Simulation summary

Crystal; Case; Theory; Remark; Nearest Cu neighbor distance of the Ru solute [Å]; Ru solute charge from Bader analysis [e]; Hirshfeld magnetic moment on the Ru solute atom [μB]; Voronoi atomic volume of segregated Ru [Å^3]
Ru at the Cu/SiO2 coincidence phase boundary, (111) plane of Cu against the O-terminated (0001) plane of α-quartz SiO2; lowest-energy site, one solute atom per 0.66 nm², 4:1 surface unit cell match, twist angle 0°, SiO2 strain 2.8% and 2.8%; DFT-r2SCAN; an idealized interface, with no sites tried inside the SiO2; 2.47; -0.22; 0.00; 11.6